Simulation summary

formula & system & theory & remark & result \\
\hline
V_O defect in a stack of a-HfO$_{2}$ sandwiched between TiN(111) electrodes, with added O at an areal density of 5.2 nm⁻² & 1.6 Å from the electrode's outer plane at interface 2, at a site bonded to 3 Hf + 3 Ti, 8.6×10¹³ per cm² & hybrid DFT (HSE06) & one site in one model; run without spin & change in the electrode's Bader electron count caused by the defect 0.60 \\
interstitial F in a stack of orthorhombic Hf0.5Zr0.5O2 between TiN(111) electrodes with 5.6 more O per nm² & 2.1 Å from the electrode's outer plane at interface 2, 6.3×10¹³ per cm² & LAK & one site in one model & change in the electrode's Bader electron count caused by the defect -0.31; Bader partial charge of F -0.80 e \\